First-principles data

Within r²SCAN, Sr2Co2Ge2C (C2/m) (remark: With all its spins parallel, the crystal lies 8.1 meV per spin above this order in r2SCAN, which is far less than in the model. So its spins don't follow the model, and none of these values can be relied on) is found to have an average cobalt spin moment with its induced spin polarisation included of 0.69 Bohr magnetons. ScCrRh6 (P4/mmm) was studied in r²SCAN, where its average chromium spin moment with its induced spin polarisation included equals 1.76 Bohr magnetons. LiPdF6 (R-3) was studied in r²SCAN, where its average palladium spin moment with its induced spin polarisation included equals 1 Bohr magnetons. Within r²SCAN, Ag2UO2(PO4)2 (C2/m) is found to have an average silver spin moment with its induced spin polarisation included of 0.90 Bohr magnetons. FeCoAs4 (P2/m) was studied in r²SCAN, where its average iron spin moment with its induced spin polarisation included equals 0.61 Bohr magnetons and its average cobalt spin moment with its induced spin polarisation included equals 0.63 Bohr magnetons. Within r2SCAN+U, CuMg(SO4)2 (P21/c) is found to have an average copper spin moment with its induced spin polarisation included of 1 Bohr magnetons. Ti2Se3 (R-3c) was studied in r²SCAN, where its average titanium spin moment with its induced spin polarisation included equals 1 Bohr magnetons. Ru2VGe (P4/mmm) was studied in r²SCAN, where its average vanadium spin moment with its induced spin polarisation included equals 0.95 Bohr magnetons. Within r²SCAN, MoPt12In3 (P4/mmm) is found to have an average molybdenum spin moment with its induced spin polarisation included of 0.69 Bohr magnetons. Within r2SCAN+U+rVV10, NH4Ti(C2O4)2·2H2O (P6422) is found to have an average titanium spin moment with its induced spin polarisation included of 1 Bohr magnetons. Within r2SCAN+U, Ba2LaMoO6 (C2/m) is found to have an average molybdenum spin moment with its induced spin polarisation included of 1 Bohr magnetons. Within r²SCAN, Rh2Pt9Au (P4/mmm) is found to have an average rhodium spin moment with its induced spin polarisation included of 1.24 Bohr magnetons. Within r²SCAN, RuPt8 (I4/mmm) is found to have an average ruthenium spin moment with its induced spin polarisation included of 2.21 Bohr magnetons. Within r²SCAN, Sr4FeSnO8 (P4/mmm) is found to have an average iron spin moment with its induced spin polarisation included of 3.85 Bohr magnetons. Within r²SCAN, LaCo2Ge2 (I4/mmm) (remark: With all its spins parallel, the crystal lies 25 meV per spin above this order in r2SCAN, which is far less than in the model. So its spins don't follow the model, and none of these values can be relied on) is found to have an average cobalt spin moment with its induced spin polarisation included of 1.06 Bohr magnetons. Within r2SCAN+U+rVV10, MnSn5Br12 (C2/m) is found to have an average manganese spin moment with its induced spin polarisation included of 5 Bohr magnetons. Within r2SCAN+rVV10, CsHgRuBr6 (C2) is found to have an average ruthenium spin moment with its induced spin polarisation included of 1 Bohr magnetons. C8H11FeO5 (P21/m) was studied in r2SCAN+rVV10, where its average iron spin moment with its induced spin polarisation included equals 5 Bohr magnetons. Within r2SCAN+U, SrFe(AsO4)2 (C2/m) is found to have an average iron spin moment with its induced spin polarisation included of 4 Bohr magnetons. Within r²SCAN, B2 VMn (remark: may be wrong, to judge by measurements) is found to have an average vanadium spin moment with its induced spin polarisation included of 2.32 Bohr magnetons and an average manganese spin moment with its induced spin polarisation included of 2.54 Bohr magnetons. Within r2SCAN+U, Rb2MnF6 (dirubidium hexafluoromanganate) (Fm-3m) is found to have an average manganese spin moment with its induced spin polarisation included of 3 Bohr magnetons. B2 TaRu was studied in r²SCAN, where its average ruthenium spin moment with its induced spin polarisation included equals 0.53 Bohr magnetons. Within r2SCAN+U, NiU3O10 (P-1) is found to have an average nickel spin moment with its induced spin polarisation included of 2 Bohr magnetons. Eu2BN2Br (R-3m) was studied in r2SCAN+U, where its average europium spin moment with its induced spin polarisation included equals 6.99 Bohr magnetons.